DFT results

## Cs3Sc3NpS8 (R-3m)
r2SCAN+rVV10 results
mean atoms-in-molecules (AIM) basin volume for Cs: 34.8 Å³
mean atoms-in-molecules (AIM) basin volume for Sc: 10.3 Å³
mean atoms-in-molecules (AIM) basin volume for Np: 18.8 Å³
mean atoms-in-molecules (AIM) basin volume for S: 30.9 Å³

## KLi2I3 (P-4m2)
r2SCAN+rVV10 results
mean atoms-in-molecules (AIM) basin volume for K: 23.4 Å³
mean atoms-in-molecules (AIM) basin volume for Li: 4.1 Å³
mean atoms-in-molecules (AIM) basin volume for I: 57.4 Å³